{"compound": "bare (110) face of molybdenum", "system": "reaction Si(OH)(OtBu)3 → Si(OH)(OtBu)2* + OtBu* (Si(OH)(OtBu)3 = tris(tert-butoxy)(hydroxy)silane) at a full inhibitor layer of aniline (bound by aniline → C6H6N* + ½ H2; 2.6 per nm²), less one molecule per cell,, 1.54 nm² cell", "method": "optB88-vdW//r2SCAN+rVV10", "remark": "not checked against measurements", "ETS − E(separated reactants) [eV]": 1.28, "ΔE‡ (from the adsorbed state) [eV]": 2.86, "shift of the transition-state energy by the inhibitor, inhibited less uninhibited surface, each at its best site [eV]": 2.79, "adsorbed-product state energy with respect to the isolated reactants [eV]": 0.10}
{"compound": "amorphous Al2O3 with 7.2 OH per nm²", "system": "reaction Mo(CO)6 → Mo(CO)5* + CO at a full inhibitor layer of trimethoxy(phenyl)silane (bound by SiPh(OMe)3 + H* → SiC8H11O2* + CH4O; 1.8 per nm²), less one molecule per cell,, 1.11 nm² cell", "method": "HSE06-D3(BJ)//r2SCAN+rVV10", "remark": "not checked against measurements; one patch of a glass that a learned potential made; the slab has a lower form", "ETS − E(separated reactants) [eV]": 0.40, "ΔE‡ (from the adsorbed state) [eV]": 1.26, "adsorbed-product state energy with respect to the isolated reactants [eV]": -0.18, "ΔE, separated reactants → separated products [eV]": -0.13}
{"compound": "bare (0001) face of ruthenium", "system": "reaction [C5H14NSi]* + HfCp2Me2 → Me* + [C5H14NSi]Hf(C5H5)2Me* (HfCp2Me2 = bis(cyclopentadienyl)dimethylhafnium) at a full inhibitor layer of (dimethylamino)trimethylsilane (bound by SiMe3(NMe2) → SiC5H14N* + ½ H2; 1.9 per nm²), less one molecule per cell,, 1.57 nm² cell", "method": "rev-vdW-DF2//r2SCAN+rVV10", "remark": "not checked against measurements; from a constrained structure, not a true saddle", "ETS − E(separated reactants) [eV]": 1.27, "ΔE‡ (from the adsorbed state) [eV]": 2.41}
{"compound": "bare (110) face of tungsten", "system": "reaction Mo(C6H6)2 → C12H11Mo* + H* (by C-H scission) at a full inhibitor layer of aniline (bound by aniline → C6H6N* + ½ H2; 2.7 per nm²), less one molecule per cell,, 1.48 nm² cell", "method": "optB88-vdW//r2SCAN+rVV10", "remark": "not checked against measurements; a spectator ligand has slipped on or left its metal; a structure isn't fully relaxed; an unconfirmed saddle; other bonds change too", "ETS − E(separated reactants) [eV]": -1.31, "shift of the transition-state energy by the inhibitor, inhibited less uninhibited surface, each at its best site [eV]": 1.55}
{"compound": "amorphous MoO3 with 4.1 OH/nm² (model of the native oxide on Mo)", "system": "reaction [C5H4N]H* + Ru(EtCp)2 → [C5H4N]Ru(EtCp)* + EtCpH (Ru(EtCp)2 = bis(ethylcyclopentadienyl)ruthenium) at a full inhibitor layer of pyridine (bound by pyridine → C5H4N* + H*; 2.0 per nm²), 1.46 nm² cell", "method": "r2SCAN+rVV10", "remark": "not checked against measurements; a structure isn't fully relaxed; from a constrained structure, not a true saddle; its electronic state is in doubt; one patch of a glass that a learned potential made", "ETS − E(separated reactants) [eV]": 2.13, "ΔE‡ (from the adsorbed state) [eV]": 3.11}
{"compound": "bare Cu(111)", "system": "reaction HfCp2Me2 → Hf(C5H5)2Me* + Me* (HfCp2Me2 = bis(cyclopentadienyl)dimethylhafnium) at a full inhibitor layer of acetic acid (bound by AcOH → C2H3O2* + ½ H2; 6.7 per nm²), less one molecule per cell,, 1.48 nm² cell", "method": "optB88-vdW//r2SCAN+rVV10", "remark": "not checked against measurements; an unconfirmed saddle; the inhibitors move aside, over an unknown barrier", "ETS − E(separated reactants) [eV]": 0.88, "ΔE‡ (from the adsorbed state) [eV]": 1.62, "shift of the transition-state energy by the inhibitor, inhibited less uninhibited surface, each at its best site [eV]": 0.97}
{"compound": "bare TiN(100) surface", "system": "reaction LaCp3 → La(C5H5)2* + C5H5* (LaCp3 = tris(cyclopentadienyl)lanthanum) at a full inhibitor layer of aniline (bound by aniline → C6H6N* + ½ H2; 4.5 per nm²), 1.78 nm² cell", "method": "r2SCAN+rVV10", "remark": "not checked against measurements; a surface atom is drawn up, over an unknown barrier; from a constrained structure, not a true saddle", "ETS − E(separated reactants) [eV]": 7.16, "shift of the transition-state energy by the inhibitor, inhibited less uninhibited surface, each at its best site [eV]": 7.93}
{"compound": "a-HfO2 with a surface OH coverage of 6.7 per nm²", "system": "reaction [C4H9S]* + ZrCp(NMe2)3 → NMe2* + [C4H9S]Zr(C5H5)(NMe2)2 (ZrCp(NMe2)3 = (cyclopentadienyl)tris(dimethylamido)zirconium) at a full inhibitor layer of butanethiol (bound by BuSH + OH* → C4H9S* + H2O; 3.3 per nm²), 1.19 nm² cell", "method": "ωB97M-V//r2SCAN+rVV10", "remark": "not checked against measurements; from a constrained structure, not a true saddle; one patch of a glass that a learned potential made", "ETS − E(separated reactants) [eV]": 0.06, "ΔE‡ (from the adsorbed state) [eV]": 1.06}
{"compound": "non-crystalline Si3N4 with 4.3 surface NH2 and 4.3 surface NH per square nanometer", "system": "reaction Mo(CO)6 → Mo(CO)5* + CO at a full inhibitor layer of octylphosphonic acid (bound by OctPO3H2 + NH2* → PC8H18O3* + NH3; 4.3 per nm²), 1.16 nm² cell", "method": "rev-vdW-DF2//r2SCAN+rVV10", "remark": "not checked against measurements; from a constrained structure, not a true saddle; its edge-sharing tetrahedra may be unusually reactive; one patch of a glass that a learned potential made; other bonds change too; the slab has a lower form", "ETS − E(separated reactants) [eV]": 8.56, "ΔE‡ (from the adsorbed state) [eV]": 8.95, "shift of the transition-state energy by the inhibitor, inhibited less uninhibited surface, each at its best site [eV]": 7.89}
{"compound": "a-SiO2 with a surface OH coverage of 4.1 per nm²", "system": "reaction O-H* + CCTBA → O-Co2(CO)6(C6H10·H)* (CCTBA = dicobalt hexacarbonyl tert-butylacetylene) at a full inhibitor layer of (dimethylamino)trimethylsilane (bound by SiMe3(NMe2) + H* → SiC3H9* + C2H7N; 2.8 per nm²), 1.45 nm² cell", "method": "optB88-vdW//r2SCAN+rVV10", "remark": "not checked against measurements; a structure isn't fully relaxed; from a constrained structure, not a true saddle; one patch of a glass that a learned potential made; other bonds change too; the slab has a lower form", "ETS − E(separated reactants) [eV]": 3.32, "ΔE‡ (from the adsorbed state) [eV]": 4.23, "shift of the transition-state energy by the inhibitor, inhibited less uninhibited surface, each at its best site [eV]": 3.28}
{"compound": "wurtzite CoO(0001) with 5.7 bridging OH per nm² (a model of cobalt's native oxide)", "system": "reaction O-[C3H9Si]* + Ru(EtCp)2 → O-Ru(EtCp)* + [C3H9Si]EtCp (Ru(EtCp)2 = bis(ethylcyclopentadienyl)ruthenium) at a full inhibitor layer of (dimethylamino)trimethylsilane (bound by SiMe3(NMe2) + H* → SiC3H9* + C2H7N; 2.8 per nm²), less one molecule per cell,, 1.40 nm² cell", "method": "HSE06-D3(BJ)//r2SCAN+rVV10", "remark": "not checked against measurements; a higher saddle may lie on the way; from a constrained structure, not a true saddle", "ETS − E(separated reactants) [eV]": 3.51, "ΔE‡ (from the adsorbed state) [eV]": 4.57}